| compound | case | theory | remark | result |
|---|---|---|---|---|
| amorphous silicon nitride with excess silicon and 13 at.% incorporated H (SiN:H, simulated as Si₅₂N₅₆H₁₆) | one HF molecule, static structure, most stable location in one simulation box, center-to-nearest-atom distance in undisturbed glass: 2.06 Å, shortest contact: H···N 1.54 Å | r2SCAN+rVV10 | the glass is a bond-switching model; for the intact gas, which may also react with the glass | overall charge on the molecule by Bader partitioning -0.12 e; molecular bond length 1.016 Å; maximum displacement d_max of any glass atom 0.18 Å; strain energy of the glass network 0.17 eV |
| regular-density glassy SiO₂ (structure created by bond switching) | one Cl2 molecule, at one cell's bottleneck, in a ring of 7 Si and 7 O atoms, centred 1.94 Å from the nearest atom of the undisturbed glass, closest contact Cl to O 2.66 Å, at the transition state | r2SCAN+rVV10 | the glass is a bond-switching model | overall charge on the molecule by Bader partitioning 0.01 e; molecular bond length 1.985 Å; maximum displacement d_max of any glass atom 0.66 Å; strain energy of the glass network 1.10 eV |
| amorphous Y2Si2O7 | one H2 molecule, at one cell's bottleneck, in a ring of 3 Y, 3 Si and 6 O atoms, centred 1.97 Å from the nearest atom of the undisturbed glass, closest contact H to O 1.90 Å, at the transition state | r2SCAN+rVV10 | a learned potential made the glass | overall charge on the molecule by Bader partitioning -0.02 e; molecular bond length 0.740 Å; maximum displacement d_max of any glass atom 0.24 Å; strain energy of the glass network 0.26 eV |
| a-GeSe₂ | one CO molecule, at the transition state in the bottleneck of one simulation cell, centered 1.98 Å from the nearest atom of the unperturbed glass, shortest contact O···Se 2.93 Å | r2SCAN+rVV10 | a learned potential made the glass | overall charge on the molecule by Bader partitioning -0.11 e; molecular bond length 1.144 Å; maximum displacement d_max of any glass atom 1.11 Å; strain energy of the glass network 0.47 eV |
| a-ZrSiO₄ | one triplet O2 molecule, guest stationary in the most stable position of one cell, its centre 2.42 Å from the nearest atom of the empty glass, nearest guest–host pair O–O at 2.60 Å | r2SCAN+rVV10 | a learned potential made the glass; the search can miss sites where the gas takes an electron or reacts | overall charge on the molecule by Bader partitioning -0.05 e; spin moment on the molecule normalized to the free-molecule value 0.98; molecular bond length 1.222 Å; maximum displacement d_max of any glass atom 0.30 Å; strain energy of the glass network 0.10 eV |
| a-Sc₂O₃ | one triplet O2 molecule, guest stationary in the most stable position of one cell, its centre 2.09 Å from the nearest atom of the empty glass, nearest guest–host pair O–O at 2.22 Å | r2SCAN+rVV10 | a learned potential made the glass; the search can miss sites where the gas takes an electron or reacts; the gas is partly an ion, which semilocal DFT favours; some of the gas's spin passes to the glass | overall charge on the molecule by Bader partitioning -0.60 e; spin moment on the molecule normalized to the free-molecule value 0.65; molecular bond length 1.306 Å; maximum displacement d_max of any glass atom 0.40 Å; strain energy of the glass network 0.76 eV |
| amorphous Ta2O5 | one triplet O2 molecule, at one cell's lowest site, centred 2.25 Å from the nearest atom of the undisturbed glass, closest contact O to O 2.41 Å, at rest | r2SCAN+rVV10 | a learned potential made the glass; the search can miss sites where the gas takes an electron or reacts | overall charge on the molecule by Bader partitioning -0.04 e; spin moment on the molecule normalized to the free-molecule value 0.97; molecular bond length 1.220 Å; maximum displacement d_max of any glass atom 0.24 Å; strain energy of the glass network 0.19 eV |
| a-InGaZnO₄ | one N2 molecule, at the transition state in the bottleneck of one simulation cell, centered 1.25 Å from the nearest atom of the unperturbed glass, shortest contact N···O 2.21 Å | r2SCAN+rVV10 | a learned potential made the glass; bonds of the glass change; what the saddle joins is unconfirmed; the barrier is only a lower bound for its path; a lower path may be missing | overall charge on the molecule by Bader partitioning -0.14 e; molecular bond length 1.120 Å; maximum displacement d_max of any glass atom 1.58 Å; strain energy of the glass network 3.10 eV; residual deformation energy of the host after guest removal 0.48 eV |
| a-Y₂O₃ | one H2 molecule, at one cell's bottleneck, in a ring of 4 Y and 4 O atoms, centred 1.95 Å from the nearest atom of the undisturbed glass, closest contact H to O 1.77 Å, at the transition state | r2SCAN+rVV10 | a learned potential made the glass; for the intact gas, which may also react with the glass | overall charge on the molecule by Bader partitioning -0.06 e; molecular bond length 0.762 Å; maximum displacement d_max of any glass atom 0.20 Å; strain energy of the glass network 0.16 eV |
| a-GeSe | one H2 molecule, static structure, most stable location in one simulation box, center-to-nearest-atom distance in undisturbed glass: 2.36 Å, shortest contact: H···Se 2.84 Å | r2SCAN+rVV10 | a learned potential made the glass; bonds of the glass change | overall charge on the molecule by Bader partitioning -0.03 e; molecular bond length 0.750 Å; maximum displacement d_max of any glass atom 0.75 Å; strain energy of the glass network 0.14 eV; residual deformation energy of the host after guest removal 0.07 eV |
| a-Ta₃N₅ | one N2 molecule, guest stationary in the most stable position of one cell, its centre 1.84 Å from the nearest atom of the empty glass, nearest guest–host pair N–N at 2.31 Å | r2SCAN+rVV10 | a learned potential made the glass; bonds of the glass change; for the intact gas, which may also react with the glass | overall charge on the molecule by Bader partitioning -0.13 e; molecular bond length 1.115 Å; maximum displacement d_max of any glass atom 0.72 Å; strain energy of the glass network 0.84 eV |
| BPSG with an atomic ratio B:P:Si = 3:2:14 (modeled as Si₂₈B₆P₄O₇₅) | one N2 molecule, at one cell's bottleneck, in a ring of 5 Si, 3 B, 2 P and 10 O atoms, centred 1.99 Å from the nearest atom of the undisturbed glass, closest contact N to B 2.56 Å, at the transition state | r2SCAN+rVV10 | the glass is a bond-switching model | overall charge on the molecule by Bader partitioning -0.03 e; molecular bond length 1.112 Å; maximum displacement d_max of any glass atom 0.83 Å; strain energy of the glass network 0.67 eV |
| a-ZnSnO₃ | one H2O molecule, at one cell's bottleneck, in a ring of 3 Sn, 2 Zn and 5 O atoms, centred 1.67 Å from the nearest atom of the undisturbed glass, closest contact H to O 1.27 Å, at the transition state | r2SCAN+rVV10 | a learned potential made the glass; bonds of the glass change; for the intact gas, which may also react with the glass | overall charge on the molecule by Bader partitioning -0.04 e; largest bond distance within the molecule 1.078 Å; maximum displacement d_max of any glass atom 1.12 Å; strain energy of the glass network 2.78 eV |
| amorphous As2Se3 | one H2 molecule, at one cell's bottleneck, centred 2.39 Å from the nearest atom of the undisturbed glass, closest contact H to Se 2.46 Å, at the transition state | r2SCAN+rVV10 | a learned potential made the glass; a lower path may be missing; the top is approximate, as no saddle converged | overall charge on the molecule by Bader partitioning -0.03 e; molecular bond length 0.749 Å; maximum displacement d_max of any glass atom 0.53 Å; strain energy of the glass network 0.21 eV |
| amorphous GeO2 | one HF molecule, at one cell's lowest site, centred 2.63 Å from the nearest atom of the undisturbed glass, closest contact H to O 1.72 Å, at rest | r2SCAN+rVV10 | a learned potential made the glass | overall charge on the molecule by Bader partitioning -0.02 e; molecular bond length 0.967 Å; maximum displacement d_max of any glass atom 0.28 Å; strain energy of the glass network 0.26 eV |
| a-MgAl₂O₄ | one H2 molecule, static structure, most stable location in one simulation box, center-to-nearest-atom distance in undisturbed glass: 2.65 Å, shortest contact: H···O 2.46 Å | r2SCAN+rVV10 | a learned potential made the glass | overall charge on the molecule by Bader partitioning -0.02 e; molecular bond length 0.748 Å; maximum displacement d_max of any glass atom 0.06 Å; strain energy of the glass network 0.01 eV |